Calculations on an Al-for-Si substitution complexed with Si on the N site in beta-Si3N4 (No. 176) (charge +1, spin 1/2, on the N site with 3 Si at a mean 1.73 Å, about C1 symmetry, nucleus: Si with 4 N at 1.71 to 1.76 Å, 4.13 Å from the atom with the most spin) with HSE06 (remark: this charge is never the stable one) yield a net unpaired spin inside the atomic Voronoi polyhedron of 0.008 electrons, a s contribution to the site's PAW-sphere spin magnetisation of 0.002 electrons, an integrated p spin density inside the atomic PAW sphere of 0.003 electrons and a d-projected spin magnetization within the atom's PAW sphere of 0.003 electrons.
Calculations on a W atom (bonded to 6 F, and to N and Ta of the surface) of intact adsorbed WF6 on distorted, bare (100) slab of cubic TaN (adsorbed at a surface density of 0.65 × 10¹⁴ per cm²) with PBEsol ΔSCF on r2SCAN+rVV10 geometries (remark: its lab check passed, but had no case like this; the thin slab distorts; the surface is metastable, as it has a lower form; a lower magnetic state wasn't used; the slab is probably too thin, so it may be 0.4 eV off; its calibration, in a metal, may not carry over; a bond of the surface opens; less sure for a transition metal in a compound) yield a binding energy of the W 4f7/2 photoemission line (zero at the Fermi level, calibrated using one measured line) of 33.36 eV.
With HSE06 on r2SCAN geometries, we obtain for an H atom (of a hydroxyl; nearest O at 0.974 and 2.00 Å; its O has Ga at 1.96 Å (which has 5 O), In at 2.18 Å (6 O), Zn at 2.33 Å (5 O)) at interstitial H (charge -1; as a hydroxyl; nearest metals Zn at 2.4 Å, Zn at 2.4 Å, Zn at 2.4 Å, Ga at 2.6 Å and In at 2.7 Å) in a-In–Ga–Zn–O with cation ratio In:Ga:Zn = 5:1:6 (remark: such values missed their lab check, which had only other elements; a learned potential made the glass; it may ionize in a larger cell; metals trap two of the electrons, and in HSE06 such forms are almost never as stable as charge +1; includes a lasting rearrangement of the glass) an electric quadrupole coupling constant C_Q of the ²H nucleus of 0.264 MHz and a η (EFG) of 0.04.
With harmonic transition-state theory on optB88-vdW//rev-vdW-DF2, we obtain for decomposition of adsorbed Co(CH2CHCH2)(CO)3 to adsorbed Co(CH2CHCH2)(CO)2 and adsorbed CO on the Co(0001) surface (remark: the same calculation in rev-vdW-DF2 missed its lab check on barriers; it probably has a faster way to split; the saddle is mainly another motion than the bond's breaking) a log10 of the reverse rate constant in s⁻¹ at 300 °C, per site at unit coverages of 6.3 and a log10 γ at 300 °C, γ = reaction probability per gas-surface collision of 0.0.
With r2SCAN, we obtain for an O atom (bonded to 1 In and 2 Zn; 2.95 Å from the defect) at an O vacancy holding two H (charge +2; as one H on metal and a hydroxyl; the missing O was bonded to 2 In and 2 Zn; nearest metals Zn at 1.9 Å, In at 2.4 Å, Zn at 2.7 Å, In at 2.7 Å and Zn at 3.1 Å) in amorphous In-Zn oxide (In:Zn = 1:2) (remark: such values missed their lab check; a learned potential made the glass) a ¹⁷O C_Q of 3.48 MHz and a η (EFG) of 0.39.
Calculations on SiH4 on Si-terminated TaSi2(10-12) with 15.7 F atoms per nm² preadsorbed (1.53 nm² of surface per periodic cell) with RPBE//rev-vdW-DF2 (remark: the same calculation in rev-vdW-DF2 missed its lab check on clean surfaces; the surface itself rearranges; the layer rearranges into a lower form than its reference; an adsorbed state may be short-lived; it may split as it lands; the layer has a lower arrangement that the search missed; the search may have missed a lower arrangement of the layer; may include a further rebuilding of the surface; the clean surface was searched harder than the layer; it binds differently on the clean surface) yield a ΔΔE_ads vs. clean surface (positive = weaker binding) of 0.38 eV.
With RPBE on r2SCAN geometries, we obtain for Fe on Si's site in CoSi2 (Fm-3m) (rich limits set by the pure elements or spontaneous vacancies, ignoring other compounds) (remark: not checked against measurements) a dissolution energy of Fe from bulk Fe (Co-rich) of 0.20 eV and a dissolution energy of Fe from bulk Fe (Si-rich) of 0.82 eV.
With r2SCAN+rVV10 with PBEsol's Born charges and ε∞, we obtain for a periodic (111) heterostructure of alternating BaTiO3 and CaTiO3 perovskite layers (1 and 1 cation planes in turn, stress-free, space group R3, pseudocubic axes a ≤ b ≤ c, single domain at 0 K and fixed strain) (remark: this method missed its lab check; the cell is polar, so this may be a frozen ferroelectric's response) an average total (electronic + ionic) dielectric constant of 57.0, a static dielectric constant along the stacking direction of 63.6, an a-axis static dielectric constant of 57.0, a static κ along the b axis of 57.0 and an εc(0) of 57.0.
Calculations on Ba-doped polar orthorhombic Hf0.5Zr0.5O2 (Pca2₁) with Ba on 3.12% of cation sites and charge-compensating vacancies on 1.56% of O sites ((111) film, -1% biaxial strain, one Zr16Hf15BaO63 SQS) with r2SCAN+rVV10 yield an average in-plane stress (positive = tensile, negative = compressive) of -4.0 GPa.
With HSE06 on r2SCAN geometries, we obtain for an O atom (bonded to 1 Ga and 2 Zn; 1.52 Å from the defect) at interstitial H (charge +1; as a hydroxyl; nearest metals Ga at 2.2 Å, Ga at 2.4 Å, Zn at 2.5 Å, Zn at 2.7 Å and Zn at 2.9 Å) in amorphous gallium-zinc oxide (1:2 Ga:Zn) (remark: such values missed their lab check; a learned potential made the glass) a ¹⁷O C_Q of -4.00 MHz.
Calculations on a slab model of the orthorhombic Pca21 HfO2 (001) surface (free-standing, 6 cation layers) (polar axis c, 1×2 cell, with 2 × (OH⁻ added on the positive face and H⁺ added on the negative face), doped with 1 N for O and 1 F for O per 52 Å² cell, dopants in the outermost cation layer at the polarization's positive face) with one-shot HSE06 on r2SCAN+rVV10 orbitals and geometries (remark: not checked against measurements; includes a lasting rearrangement of the host) yield a solution energy of N taking up HF and NH3 and giving off H2O of 0.121 eV per N.
Calculations on the band of the antisymmetric Ru-C stretch of CH bonded to two C and Ru (mixed with the skeletal bend at CH bonded to two C and Ru; the higher in wavenumber of 2 such; one mode per cell) at the reacting site after the step RuCp2 → C10H9Ru* + H* (RuCp2 dissociates at a C-H bond of a ring) on Ru(0001), with a quarter layer of O in hcp hollows (2×2) (1.0 nm² cell) with rev-vdW-DF2 (remark: not checked against measurements; the product may have lower forms) yield an IR intensity per cell with the field normal to the surface of 0.1 km/mol.